Computed values

The etch step (*O)3Si(NH2) + HF(g) + H2O(g) → (*O)3SiF + H2O(g) + NH3(g) (HF replacing NH2, with H2O as the proton's relay) on low-cristobalite SiO<sub>2</sub>(101) carrying 4.9 single silanol (≡Si–OH) sites per nm² (lateral cell size: 1.63 nm²) was studied in RPBE//r2SCAN+rVV10 (remark: r2SCAN+rVV10 missed its lab check on barriers; a higher saddle may lie on the way; a proton is already shared or passed in the adsorbed state; other bonds change too), where its activation barrier (from the adsorbed state) equals 0.94 eV.

Within r2SCAN+rVV10, the etch step (*N)2(*NH)SiH + HF(g) + H2O(g) → (*N)2SiHF···*NH2 + H2O(g) (HF adding across the Si-N back bond (to *NH), with H2O as the proton's relay) on (0001) face of β-Si<sub>3</sub>N<sub>4</sub> carrying 6.0 Si–H and 6.0 NH per nm² (lateral cell size: 1.50 nm²) (remark: this method missed its lab check on barriers; a lower path may exist) is found to have an activation barrier (from the adsorbed state) of 1.10 eV, a transition-state energy (relative to the separated reactants) of 0.05 eV and a reverse barrier (from the adsorbed products) of 0.49 eV.

The reaction Al-O + NH3 → Al-NH2 + H-O of one molecule with one Al-O bond in LaAlO<sub>3</sub> with an amorphous structure (for one 1.81 Å bond taken as typical, with O (coordinated to 2 Al and 2 La, at 94°, 97° and 158° to the bond) displaced from the attacked Al (4-fold coordinated by O)) was studied in r2SCAN on r2SCAN+rVV10 geometries (remark: barely checked against measurements; a learned potential made the glass; other bonds change too; probably about 0.2 eV too low, to judge by coupled cluster on molecules; the search is unsure in glasses with a metal; includes the molecule's move from another atom, where it may react more easily; the attacked bond doesn't fully break), where its activation barrier (from the molecule's lowest state beside the bond) equals 1.66 eV.

Within HSE06-D3(BJ)//r2SCAN+rVV10 with a CCSD(T) cluster correction, the etch step (*Si)3SiBr + H2O(g) → (*Si)3Si(OH) + HBr(g) (H2O replacing Br) on Si(111):Br (1 Br per top Si) (lateral cell size: 1.15 nm²) (remark: r2SCAN+rVV10 missed its lab check on barriers; a higher saddle may lie on the way) is found to have an activation barrier (from the adsorbed state) of 1.81 eV, a transition-state energy (relative to the separated reactants) of 1.67 eV and a reverse barrier (from the adsorbed products) of 1.80 eV.

The etch step (*Ge)(*GeH)2Ge• + CCl4(g) → (*Ge)(*GeH)2GeCl + CCl3(g) (the dangling bond taking Cl from CCl4) on Ge(110):H (1 H per top Ge) (lateral cell size: 1.36 nm²) was studied in HSE06-D3(BJ)//r2SCAN+rVV10 (remark: this method missed its lab check on barriers; semilocal DFT tends to lower or remove radicals' barriers), where its activation barrier (from the adsorbed state) equals 0.05 eV, its transition-state energy (relative to the separated reactants) equals -0.35 eV, its reverse barrier (from the adsorbed products) equals 0.95 eV and its overall barrier (largest rise from any state to a later one, desorption included) equals 0.30 eV.

The reaction N2H4 → NHNH2* + H* (dissociative adsorption) on bare m-HfO<sub>2</sub>(-111) (computational cell spanning 1.31 nm^2) was studied in RPBE//r2SCAN+rVV10 (remark: r2SCAN+rVV10 missed its lab check on barriers; a higher saddle may lie on the way), where its activation barrier (from the adsorbed state) equals 0.80 eV, its transition-state energy (relative to the separated reactants) equals -0.15 eV and its reverse barrier equals 0.00 eV.

The etch step Cl2(g) → Cl (on a further Si) + Cl (on the site's neighbour Si), with the surface's Si-Si parted, and Si-H formed (the first reaction of Cl2 near the Si-Si back bond of (*GeH)(*Si)2SiH) on (100) surface of Si<sub>0.5</sub>Ge<sub>0.5</sub> in the 2×1 reconstruction with one H at each end of every dimer (near the site: one Si that starts bonded to Si at 2.35, Ge at 2.38, Ge at 2.40 and Ge at 2.41 Å, 1.22 nm² cell) was studied in RPBE//r2SCAN+rVV10 (remark: r2SCAN+rVV10 missed its lab check on barriers; another bond may react more easily; one random arrangement of the alloy; the path was followed in a higher electronic state), where its activation barrier (from the adsorbed state) equals 0.27 eV, its transition-state energy (relative to the separated reactants) equals 0.34 eV, its reverse barrier (from an intermediate) equals 1.37 eV and its overall barrier (largest rise from any state to a later one) equals 0.34 eV.

The etch step *InCl + HCl(g) → *InCl-Cl + H (on 1 As) (HCl splitting its H-Cl bond; once the site has reacted with 1 HCl) on bare In0.5Ga0.5As(110) (1.46 nm² cell) was studied in RPBE//r2SCAN+rVV10 (remark: not checked against measurements; a higher saddle may lie on the way; the alloy is an ordered stand-in; the saddle covers only a later part of the step), where its activation barrier (from the adsorbed state) equals 0.19 eV and its transition-state energy (relative to the separated reactants) equals 0.10 eV.

The etch step *W + *I → WI(g) (the W is an adatom, and takes I from the terrace) on W(110) with 0.9 I/nm² on the terrace (in-plane supercell area: 1.13 nm2) was studied in RPBE//r2SCAN+rVV10 (remark: not checked against measurements; a higher saddle may lie on the way; the saddle may be that of another motion), where its activation barrier equals 0.41 eV and its reverse barrier (from the adsorbed products) equals 0.26 eV.

Within HSE06-D3(BJ)//r2SCAN+rVV10, the reaction O-H* + AlMe2(OiPr) → O-AlMe(OiPr)* + CH4 (first ligand exchange) on chlorinated α-Al<sub>2</sub>O<sub>3</sub>(0001), with 5.1 terminal Cl and 5.1 bridging OH per nm² (1.37 nm² simulation cell) (remark: r2SCAN+rVV10 missed its lab check on barriers) is found to have an activation barrier (from the adsorbed state) of 1.20 eV, a transition-state energy (relative to the separated reactants) of -0.23 eV, a reverse barrier (from the adsorbed products) of 2.29 eV and an overall barrier (largest rise from any state to a later one, desorption included) of 1.20 eV.

The reaction InMe2* → InMe* + Me* (further dissociation; following InMe3 → InMe2* + Me*; the grafted In is bonded to one N of the surface) on TiN(100) surface, no adsorbates or surface termination groups (1.16 nm² simulation cell) was studied in RPBE//r2SCAN+rVV10 (remark: not checked against measurements; its electronic state is in doubt; the reference surface relaxed to a lower form), where its activation barrier equals 0.03 eV and its reverse barrier equals 0.14 eV.